First-principles data

crystal  system  theory  remark  result
hydroxyl-covered monoclinic ZrO$_{2}$(-111) with a bridging OH density of 4.5 × 10¹⁴ cm⁻²  surface Zr atom (bonded to 7 O and H, and to Si of the adsorbate; 1.2 Å below the adsorbate-free surface's top heavy atom) beside reacted SiH2I2 (split into SiH2 (on O and Zr), I (on Zr) and I (with no bond to the surface)), surface concentration Γ = 0.75 nm⁻²  HSE06 ΔSCF on r2SCAN+rVV10 geometries  its lab check passed, but had no case like this; other products may be lower; less sure, as electrons probably drifted into a level that the hole pulls down; less sure for a transition metal in a compound  core-level Zr 3d5/2 binding-energy shift (relative to the substrate's own line) 0.32 eV
m-HfO$_{2}$  Al replacing Hf, charge +1, spin 1, about C1 symmetry, nucleus: Hf with 7 O at 2.01 to 2.29 Å, 4.08 Å from the atom with the most spin  hybrid DFT (HSE06)  a lower, rearranged state exists; the isotropic part lacks core polarization  isotropic ¹⁷⁷Hf hyperfine coupling a -10.1 MHz; axial ¹⁷⁷Hf hyperfine coupling b (A∥ = a + 2b) 0.31 MHz
two-atom system of uncharged Fe and Sb in free space  lowest state found, E(AB) − E(A) − E(B)  scalar-relativistic r2SCAN  not checked against measurements  interaction energy (0.3 Å apart) 8351.3 eV; interaction energy (0.35 Å apart) 5638.5 eV; interaction energy (0.4 Å apart) 3941.6 eV; interaction energy (0.45 Å apart) 2847.7 eV; interaction energy (0.5 Å apart) 2062.7 eV; interaction energy (0.6 Å apart) 1098.5 eV
reaction CF3C(O)2CHC(CF3)O* → hfac* + O* on Ru(0001)  hfac: hexafluoroacetylacetonate  harmonic transition-state theory on rev-vdW-DF2  this method missed its lab check on barriers  log10 of the forward rate constant in s⁻¹ (200 °C) 10.6; log10 of the forward rate constant in s⁻¹ (300 °C) 11.0; log10 of the forward rate constant in s⁻¹ (400 °C) 11.3; log10 of the backward rate constant in s⁻¹ (300 °C, per site at unit coverages) 0.0
surface dissociation step CNH$_{2}$* + * → CNH* + H* on Co/Si-terminated CoSi(100)  -  rev-vdW-DF2  not checked against measurements  reaction energy (each species adsorbed separately) -0.14 eV
gas-phase dissociative ionization e⁻ + InMe(NiPr2) → InMe + NiPr2⁺ (rearranged) + 2 e⁻  -  PBE0-D3(BJ)//ωB97X-D3(BJ)  not checked against measurements  thermochemical threshold energy at 0 K 6.17 eV
GaAs(110) + 5.9 Cl/nm² (adsorbed on the bare surface)  periodic surface cell, 1.35 nm² in area  r2SCAN+rVV10  a rebuilt layer, which a real surface needn't reach; from a provisional projection  mean Cl-Ga ICOHP (added Cl bonded to 2 Ga) -4.19 eV; mean Cl-Ga bond order ICOBI (added Cl bonded to 2 Ga) 0.57
CH$_{3}$CH$_{2}$CH$_{2}$* dissociation to CH$_{3}$CHCH$_{2}$* + H* at the (111) surface of copper  -  r2SCAN+rVV10//rev-vdW-DF2  the same calculation in rev-vdW-DF2 missed its lab check  activation barrier from the adsorbed reactant 0.58 eV
hydroxylated wurtzite ZnO(0001), with 5.6 bridging OH per nm²  reaction O-H* + SiMe3(NMe2) → O-SiMe3* + HNMe2 (SiMe3(NMe2) = (dimethylamino)trimethylsilane), 1.08 nm² cell, gas at 10 Pa  transition-state theory on optB88-vdW//r2SCAN+rVV10  r2SCAN+rVV10 missed its lab check on sticking probabilities; a lower path may exist; includes a rearrangement of the surface; the polar slab has an unscreened field; with estimated vibrations  log10 of the rate constant of the reaction from the adsorbed state in s⁻¹ (250 °C) 3.8
reaction NiCp2(g) + 2 SiH4(g) → NiSi2(s) + 2 CpH(g) + 3 H2(g)  -  CCSD(T) with measured sublimation enthalpies and rev-vdW-DF2's formation energy of the solid  -  reaction enthalpy at 298 K -1.75 eV
SiMe3(NMe2) adsorbed on 4H-SiC(0001), with one OH on each top Si atom  not dissociated, surface concentration 1.02E14 cm-2  r2SCAN+rVV10  not checked against measurements; an idealized termination  adsorption energy (negative if bound) -0.64 eV
the aqueous cleavage of the Si-Br bond of SiH2(SiH3)-Br (a cluster model of silicon after a halogen's etch) by OH⁻  3 further explicit waters, etchant at 1 mol/L, direct path with no adduct  ωB97M-V/C-PCM//B3LYP-D4  this method missed its lab check; the change with temperature is unreliable; rough, as its top isn't a saddle  log10 of the Eyring rate per bond in s⁻¹ (80 °C, 1 mol/L of etchant) 6.2